Calculated properties

compound & space group & case & theory & remark & result \\
\hline
ClF$_{3}$/monoclinic ZrO$_{2}$(-111) adsorption system, bare surface & - & coverage 0.75 per nm², intact & r2SCAN+rVV10 & not checked against measurements; at best metastable, as a reacted form is lower in r2SCAN+rVV10 & electronic adsorption energy ΔE$_{ads}$, exothermic negative -1.86 eV \\
Mg3Hg & P63/mmc & r2SCAN structure & r2SCAN + spin-orbit coupling + Boltzmann transport with a constant mean free path & the same calculation in r2SCAN missed its lab check; a component's sign depends on the scattering that is assumed & ordinary R$_{H}$ at 295 K (H ∥ a, low-field limit, negative if electron-like) -9.00 ×10⁻¹⁰ m³/C; 295 K low-field ordinary Hall coefficient (B along c, electrons negative, holes positive) -1.71 ×10⁻¹⁰ m³/C; 295 K ordinary Hall coeff. (low field, avg. over directions, − for electrons, + for holes) -6.57 ×10⁻¹⁰ m³/C \\
aqueous conversion of [Sn(C6H4O2)(OH)2(H2O)2] (octahedral, singlet, ligand bound by 2 phenolic O) to [Sn(C6H4O2)(OH)2(H2O)] (trigonal bipyramidal, singlet, ligand bound by 2 phenolic O) & - & balanced by liquid water; ligand, in any protonation state: catecholate & LC-ωPBE-D3(BJ)/SMD//B3LYP-D4 with no outer waters & not checked against measurements & standard-state Gibbs free energy change (25 °C) 13.8 kJ/mol \\
4H-SiC & P63mc & F on C's site next to Ge on Si's site, 4H polytype, charge +3, Cs symmetry, atom: the defect's F, with 3 Si as neighbours & HSE06 at r2SCAN's lattice & - & highest single-atom vibrational wavenumber with all other atoms frozen 279 1/cm \\
single Cu atom adsorbed on monolayer WSe$_{2}$ & - & - & transition-state theory on rev-vdW-DF2 with r2SCAN+rVV10's prefactor & the same calculation in r2SCAN+rVV10 missed its lab check on barriers; only a scale, as the barrier is under 3 kT & hopping rate per path in the easiest direction at 400 °C 4.8e+11 s⁻¹ \\
α-quartz SiO$_{2}$ & P3$_{2}$21 & $\mathrm{Na_{i}}$, charge +1, atom: Si with 4 O at 1.59 to 1.64 Å, 2.9 Å from the defect & r2SCAN ΔSCF & such values missed their lab check; the frozen core may make Si's shifts 10 to 20% too large & Si 2p core-level shift (CLS) referenced to the ideal bulk crystal 1.11 eV; initial-state contribution to the Si 2p core-level shift relative to the perfect crystal 1.13 eV; screening contribution to the Si 2p binding-energy shift with respect to the pristine crystal -0.02 eV \\
In4AsP3 & P-43m & interstitial Cu, an ordered alloy & HSE06 + a hydrogenic model with r2SCAN's band mass & a lower state may be missing; less sure for a partly filled d or f shell; this method missed its lab check & (+/0) charge transition level above the VBM 1.15 eV; (+/0) charge transition level below the CBM 0.00 eV \\
gas-phase dissociation In(OiPr)3⁺ → In(OiPr)2 + OiPr⁺ (rearranged) & - & - & ωB97M-V//ωB97X-D3(BJ) & not checked against measurements & fragmentation energy at 0 K 0.14 eV \\
the gas-phase dissociative ionization e⁻ + TaFCl4 → TaCl4⁺ + F + 2 e⁻ & - & - & r2SCAN-D4//ωB97X-D3(BJ) & not checked against measurements & thermochemical threshold E$_{th}$(0 K) 12.53 eV \\
gaseous WO2I2 & - & 10 Pa in 100 Pa of N2 & unimolecular rate theory on ωB97M(2)//PBE0-D3(BJ) & the same calculation in ωB97M-V missed its lab check on main-group rates & log10(k$_{max}$ / s⁻¹) for total one-step unimolecular decomposition at 100 °C, with k$_{max}$ an upper bound -28.1; log10(k$_{max}$ / s⁻¹) for total one-step unimolecular decomposition at 200 °C, with k$_{max}$ an upper bound -19.1; log10(k$_{max}$ / s⁻¹) for total one-step unimolecular decomposition at 300 °C, with k$_{max}$ an upper bound -13.4; log10(k$_{max}$ / s⁻¹) for total one-step unimolecular decomposition at 400 °C, with k$_{max}$ an upper bound -9.5; temperature at which the upper bound on the total single-step unimolecular decomposition rate constant reaches 0.01 s⁻¹ 765 °C \\
Ge-H bond cleavage in GeH(SiH$_{3}$)F-H (SiGe cluster model) by aqueous HF & - & 3 further explicit waters, etchant at 1 mol/L, associative path & DLPNO-CCSD(T)/CBS//B3LYP-D4 plus ωB97M-V/SMD solvation & this method missed its lab check; ωB97M-V's barriers for Ge and SiGe are far above those from measured etch rates & free energy of activation ΔG$_{act}$ (25 °C, max. rise from reactants or any prior minimum) 146.5 kJ/mol; log10 k (Eyring, per bond, k in s⁻¹, 25 °C, 1 M etchant) -12.9 \\
CH$_{3}$CHCH* on ScSi(010) (Sc/Si termination, cell with c < a < b) & - & - & rev-vdW-DF2 & this method missed its lab check; the program warned about an electronic state & reaction energy of formation from gaseous CH$_{4}$ and gaseous H$_{2}$ 2.40 eV \\
CH$_{3}$CH$_{2}$CH$_{2}$CH$_{2}$* → CH$_{3}$CH$_{2}$CH$_{2}$CH* + H* on Pt(111) & - & - & r2SCAN+rVV10//rev-vdW-DF2 & the same calculation in rev-vdW-DF2 missed its lab check & reaction barrier measured from the adsorbed reactant 0.65 eV \\
RhAl & Pm-3m & Rh lattice sites left vacant at random, 11.8 per 100 lattice sites, or 24% of the Rh sites & PBEsol & - & d$_{min}$(Rh–Rh) 2.86 Å; d$_{min}$(Rh–Al) 2.44 Å; d$_{min}$(Al–Al) 2.66 Å \\
W-site Zr in free-standing 2H-WS$_{2}$ single layer & - & - & dielectric-dependent range-separated hybrid r2SCAN & depends on the cell's size; such values missed their lab check & (+/0) charge transition level above the VBM 0.21 eV; (+/0) charge transition level below the CBM 2.71 eV; ε(+1/0) vs. vacuum -6.22 eV \\
Al(iPr-amd)Cl2 adsorbed on Al-terminated θ-CuAl2(001) & - & iPr-amd: N,N'-diisopropylacetamidinate & detailed balance with unit sticking on optB88-vdW//rev-vdW-DF2 & the same calculation in rev-vdW-DF2 missed its lab check on binding energies & desorption rate constant at 200 °C, log10(k/s⁻¹) 7.5; desorption rate constant at 300 °C, log10(k/s⁻¹) 10.0; desorption rate constant at 400 °C, log10(k/s⁻¹) 11.7 \\
half-monolayer (2×1) phase of O in triply coordinated sites on Mo(110) & - & C atom (bonded to 2 H and 2 C; C-C 1.51 to 1.52 Å) of intact adsorbed BuSH, coverage 0.89 per nm² & RPBE ΔSCF on r2SCAN+rVV10 geometries & its lab check passed, but had no case like this; at best metastable, as a reacted form is lower & C 1s binding energy (referenced to the Fermi level, calibrated to one measured line) 284.75 eV \\
otherwise H-terminated Si(001)-(2×1) & - & reaction Si2H6(g) → SiH3* + SiH3* (dissociative adsorption; SiH3 goes to the Ge atom and SiH3 to the Si atom) at neighbouring atoms of two dimers in one row (bare Si and bare Ge), 2.36 nm² cell & r2SCAN+rVV10 & this method missed its lab check on barriers & activation energy with respect to the adsorbed reactant 0.33 eV; saddle-point energy relative to the separated reactants -0.14 eV; backward reaction barrier 2.43 eV; overall barrier height, largest energy difference between any state and a later, higher one 0.33 eV \\
Lu$_{3}$SnC & Pm-3m & r2SCAN structure & PBEsol + Boltzmann transport with a constant relaxation time & the same calculation in r2SCAN missed its lab check on Hall coefficients for a constant mean free path & ordinary low-field Hall coefficient R$_{H}$ at 295 K (negative for electrons) -7.26 ×10⁻¹⁰ m³/C \\
monoclinic HfO$_{2}$ & P2$_{1}$/c & $\mathrm{Pd_{Hf}}$, net spin 1 μB at charge -3 and 0 μB at charge -4 & DD-r2SCAN & it has rearranged away from the named sites; a lower electronic state was found; such values missed their lab check & reorganization energy in charge state -3, from the optimized geometry of charge state -4 2.05 eV; reorganization energy in charge state -4, from the optimized geometry of charge state -3 1.98 eV \\
SiH$_{2}$F* → SiH$_{2}$* + F* on Ru(0001) & - & - & harmonic transition-state theory on r2SCAN+rVV10//rev-vdW-DF2 & the same calculation in rev-vdW-DF2 missed its lab check on barriers & log10(k$_{f}$/s⁻¹) at 200 °C -4.3; log10(k$_{f}$/s⁻¹) at 300 °C -1.3; log10(k$_{f}$/s⁻¹) at 400 °C 0.8; base-10 logarithm of the per-site reverse rate constant in s⁻¹ at 300 °C and unit coverages 8.4 \\
gas-phase reaction SnEt4 → SnEt3 + Et & - & - & PBE0-D3(BJ) & - & Sn-C bond length to the leaving ligand in the reactant 2.162 Å; total Wiberg-Mayer bond index to the leaving ligand 0.86; relaxed force constant of the dissociating bond 201 N/m; Q$_{Bader}$(L), L = leaving ligand, reactant geometry -0.39 e; electronic dissociation energy to unrelaxed fragments 308 kJ/mol \\
interstitial hydrogen in amorphous InGaZnO$_{4}$ quenched at 3 K/ps & - & mean over O sites bonded to 2 In + 2 Ga & r²SCAN & a learned potential made the glass; not checked against measurements & ΔE vs the average O site for the +1 charge state 0.36 eV \\
amorphous In-Ga-Zn-O (In:Ga:Zn = 3:1:2) & - & Zn atom (bonded to 4 O; 3.82 Å from the defect) at an O vacancy holding one H (charge -1; as H on metal; the missing O was bonded to 2 In, 1 Ga and 1 Zn; nearest metals Zn at 1.9 Å, Ga at 2.0 Å, In at 2.1 Å, In at 2.4 Å and Ga at 3.4 Å) & r²SCAN & such values missed their lab check; a learned potential made the glass; it may ionize in a larger cell; metals trap two of the electrons, and in HSE06 such forms are almost never as stable as charge +1 & ⁶⁷Zn quadrupolar coupling constant C_Q -19.9 MHz; quadrupolar asymmetry parameter η$_{Q}$ 0.32 \\